Computed values

Formula; Space group; Method; Result
Hg7Rb2; P-3m1, trigonal; r²SCAN; "mean Bader atomic volume of rubidium 28.2 Å³; mean Bader atomic volume of mercury 32.3 Å³"
CaCo2PtSi2; Imma; r²SCAN; "imaginary part of the dielectric constant due to interband transitions at 0.5 eV 54; imaginary part of the dielectric constant due to interband transitions at 0.75 eV 43; imaginary part of the dielectric constant due to interband transitions at 1 eV 26; imaginary part of the dielectric constant due to interband transitions at 1.25 eV 24; imaginary part of the dielectric constant due to interband transitions at 1.5 eV 25; imaginary part of the dielectric constant due to interband transitions at 2 eV 18"
InTl3S3; P21/m, monoclinic; r2SCAN+rVV10; "n(Tl 6s) per atom summed over filled states 1.8; occupied Tl 6s band center relative to the valence band maximum -4.43 eV; n(Tl 6p) per atom summed over filled states 1.1; n(In 5s) per atom summed over filled states 0.9; occupied In 5s band center relative to the valence band maximum -5.92 eV; n(In 5p) per atom summed over filled states 1.5"
Ba3Sb2O6; P-1, triclinic; HSE06; computed band gap 3.8 eV
Ir7Hf3Si4; C2/m, monoclinic; r²SCAN; "plasma frequency ωp 2.86 eV; vF,rms 3.58 ×10⁵ m/s; λ × ρ0 23.5 ×10⁻¹⁶ Ω m²; minimum unscreened plasma frequency 2.43 eV; ωp,max 3.30 eV; product of resistivity and electron mean free path along the most favourable axis 18.3 ×10⁻¹⁶ Ω m²"
NiLa2Si3; Fmmm, orthorhombic; r²SCAN; "plasma frequency ωp 2.66 eV; vF,rms 2.83 ×10⁵ m/s; λ × ρ0 21.7 ×10⁻¹⁶ Ω m²; minimum unscreened plasma frequency 2.58 eV; ωp,max 2.70 eV; product of resistivity and electron mean free path along the most favourable axis 19.8 ×10⁻¹⁶ Ω m²"
BaMgAgSb2; I-4m2; r2SCAN+rVV10; "L* (CIELAB colour) 70; redness (a*) -1; yellowness (b*) -7; CIELAB chroma 7"
ZrRb2Si3O9; P63/m, hexagonal; r²SCAN; "mean Bader atomic volume of rubidium 26.0 Å³; mean Bader atomic volume of zirconium 10.0 Å³; mean Bader atomic volume of silicon 2.8 Å³; mean Bader atomic volume of oxygen 16.8 Å³"